Computed values

AgHg2InSe4 in Ama2 was studied in GGA-PBEsol, where its cell volume per atom equals 28.1 Å^3/atom.

The (100) surface of ZnPdSrGe2 in I-4m2, #119 (6.4 Å thick) was studied in LDA, where its computed band-gap energy equals 0.00 eV.

The (100) surface of Ga4AlN3P2 in C2 (11.5 Å film) was studied in PET-OMat-S (machine-learned potential), where its surface energy γ equals 1.74 J/m2.

A neutral In-on-Nb antisite in NbMn4In in F-43m (24-atom cell) was studied in r²SCAN, where its average nearest-neighbor outward relaxation at the defect site equals 0.059 Å and its maximum host-atom displacement equals 0.069 Å.

Ba2LaAg6 in P6/mmm was studied in GGA-PBEsol, where its N(E) within ~0.2 eV of E_F equals 0.608 states/eV per atom, its G_VRH equals 16.80 GPa, its modulus of elasticity (Hill average) equals 44.85 GPa, its C11 equals 86.52 GPa, its C12 equals 55.20 GPa and its C13 equals 31.45 GPa.

GaInLaCa in F-43m, #216 was studied in MACE-MPA-0 (machine-learned potential), where its bulk elastic modulus equals 42 GPa.

Se on the Te site in IrSc6Te2 in P31m, #157 (on 1 of 12 sublattice sites) was studied in PET-OMat-S (machine-learned potential), where its substitutional energy equals -0.35 eV.

The (110) surface of ordered ZrIn0.5Al0.5 in P4/mmm, #123 (6.5 Å thick) was studied in r²SCAN, where its work function equals 3.81 eV.

C15 Fe2Yb was studied in GGA-PBEsol (remark: doubtful), where its N(E) within ~0.4 eV of E_F equals 3.727 states/eV per atom.

Within PET-MAD-S 1.6 (machine-learned potential), HgPbSn4Se6 in C2/m, #12 is found to have an E_f of -0.41 eV per atom.

Within LDA, the neutral Sc vacancy in NiIr2ScB in P4/mmm, #123 (30-atom supercell, referenced to the pure elements) (remark: doubtful: it includes the strain energy of another functional's geometry) is found to have a formation energy E_f of 6.43 eV.

An Y substitutional in Pd (on 1 of 27 sublattice sites) was studied in LDA, where its N(E) within ~0.4 eV of E_F equals 1.554 states/eV per atom.

The neutral Ir vacancy (site 1 of 4) in Ir9Hf2Sc in P4/mmm, #123 (24-atom supercell, referenced to the pure elements) was studied in PET-OMat-S (machine-learned potential), where its formation energy E_f equals 2.37 eV.

Within PET-MAD-S 1.6 (machine-learned potential), Sn3Ga8Ca4Ge in I4/mmm, #139 is found to have a transverse elastic wave velocity in the polycrystal of 2.168 km s⁻¹ and a Debye temperature from elastic wave velocities of 256.7 K.

Mo substituting for Nb in NbNi5 in F-43m (1 in 4) was studied in SG4, where its N(E) within ~0.4 eV of E_F equals 0.928 states/eV per atom.

A neutral interstitial H atom in Ba3As2P in P-62m, #189 (36-atom supercell, referenced to the pure elements) was studied in r²SCAN, where its formation energy E_f equals 0.65 eV.